{"formula": "orthorhombic Nb6S3Se", "sg": "Amm2, no. 38", "xc": "MACE-MPA-0 (machine-learned potential)", "remark": "doubtful: it includes the strain energy of another functional's geometry", "Nb3Se2–Nb3S2 mixing energy (I4/mmm endmembers as reference) [meV/atom]": -10.55}